First-principles data

r2SCAN+U run on CsTlUCl6 in P-31c finished: effective density of valence states at 300 K = 5.5e+20 per cm³, distance to the next valence band of its spin = 0.00 eV, distance to the valence top of the other spin = 1.11 eV
r2SCAN+U run on Li2Cr3WO8 in Cc finished: effective density of valence states at 300 K = 4.4e+19 per cm³, distance to the next valence band of its spin = 0.19 eV, distance to the valence top of the other spin = 0.88 eV
r2SCAN+rVV10 run on CrSnSe3 in R-3 finished: effective density of valence states at 300 K = 1.8e+19 per cm³, distance to the next valence band of its spin = 0.43 eV, distance to the valence top of the other spin = 0.20 eV
r2SCAN+U+rVV10 run on KNiFe2Br8 in P1 finished: effective density of valence states at 300 K = 5e+20 per cm³, distance to the next valence band of its spin = 0.69 eV, distance to the valence top of the other spin = 0.37 eV
r2SCAN meta-GGA run on Li7PuO6 in R3 finished: effective density of valence states at 300 K = 8.7e+20 per cm³, distance to the next valence band of its spin = 0.03 eV, distance to the valence top of the other spin = 1.08 eV
r2SCAN+rVV10 run on (O2)PbF5 in P-1 finished: effective density of valence states at 300 K = 9.2e+20 per cm³, distance to the next valence band of its spin = 0.36 eV, distance to the valence top of the other spin = 0.47 eV
r2SCAN+rVV10 run on Ag2PbPuCl8 in P-1 finished: effective density of valence states at 300 K = 2.2e+20 per cm³, distance to the next valence band of its spin = 0.05 eV, distance to the valence top of the other spin = 0.01 eV
r2SCAN+U run on CeMn2UO8 in I-4 finished: effective density of valence states at 300 K = 1.3e+20 per cm³, distance to the next valence band of its spin = 0.08 eV, distance to the valence top of the other spin = 0.84 eV
r2SCAN+U run on NiV3(PO4)6 in P1 finished: effective density of valence states at 300 K = 2.7e+20 per cm³, distance to the next valence band of its spin = 0.28 eV, distance to the valence top of the other spin = 0.37 eV
r2SCAN+rVV10 run on Cs3Np3ZrSe8 in R-3m finished: effective density of valence states at 300 K = 5.6e+19 per cm³, distance to the next valence band of its spin = 0.00 eV, distance to the valence top of the other spin = 1.57 eV
r2SCAN+U run on Li2TlCrF8 in Cmmm finished: effective density of valence states at 300 K = 9.2e+20 per cm³, distance to the next valence band of its spin = 0.00 eV, distance to the valence top of the other spin = 1.89 eV
r2SCAN+U run on TlBi2CrO6 in R3 finished: effective density of valence states at 300 K = 2.5e+20 per cm³, distance to the next valence band of its spin = 0.30 eV, distance to the valence top of the other spin = 0.71 eV
r2SCAN+U run on BaCaVO(PO4)2 in P2_1/c finished: effective density of valence states at 300 K = 7.6e+20 per cm³, distance to the next valence band of its spin = 0.00 eV, distance to the valence top of the other spin = 1.42 eV
r2SCAN+U run on NiFeV4O12 in C2 finished: effective density of valence states at 300 K = 6.5e+20 per cm³, distance to the next valence band of its spin = 1.78 eV, distance to the valence top of the other spin = 1.38 eV
r2SCAN+U run on AgMo3O6(PO4)2 in P2_1/m finished: effective density of valence states at 300 K = 2.5e+20 per cm³, distance to the next valence band of its spin = 0.00 eV, distance to the valence top of the other spin = 0.51 eV
r2SCAN+U run on MnP4O12 in Pbcn finished: effective density of valence states at 300 K = 1.6e+21 per cm³, distance to the next valence band of its spin = 0.00 eV, distance to the valence top of the other spin = 0.04 eV
r2SCAN+U run on PbFeCr2F8 in P-1 finished: effective density of valence states at 300 K = 1.6e+21 per cm³, distance to the next valence band of its spin = 0.03 eV, distance to the valence top of the other spin = 2.32 eV
r2SCAN meta-GGA run on Np3Se5 in Pnma finished: effective density of valence states at 300 K = 6.9e+19 per cm³, distance to the next valence band of its spin = 0.00 eV, distance to the valence top of the other spin = 0.52 eV
r2SCAN+U run on Mn2InTaO6 in R3 finished: effective density of valence states at 300 K = 1.7e+20 per cm³, distance to the next valence band of its spin = 0.00 eV, distance to the valence top of the other spin = 0.18 eV
r2SCAN+U run on BaLaMnSnO6 in Cm finished: effective density of valence states at 300 K = 1.9e+19 per cm³, distance to the next valence band of its spin = 1.24 eV, distance to the valence top of the other spin = 1.21 eV
r2SCAN meta-GGA run on CaPu(BO3)2 in R-3 finished: effective density of valence states at 300 K = 1.3e+21 per cm³, distance to the next valence band of its spin = 0.27 eV, distance to the valence top of the other spin = 1.20 eV
r2SCAN meta-GGA run on Na3Ir2O6 in R-3 finished: effective density of valence states at 300 K = 1e+20 per cm³, distance to the next valence band of its spin = 0.00 eV, distance to the valence top of the other spin = 0.07 eV
r2SCAN meta-GGA run on Li2PuF6 in P-31m finished: effective density of valence states at 300 K = 7.5e+20 per cm³, distance to the next valence band of its spin = 0.21 eV, distance to the valence top of the other spin = 2.40 eV
r2SCAN meta-GGA run on Na4ScNp3S8 in R-3m finished: effective density of valence states at 300 K = 1.1e+20 per cm³, distance to the next valence band of its spin = 0.00 eV, distance to the valence top of the other spin = 2.23 eV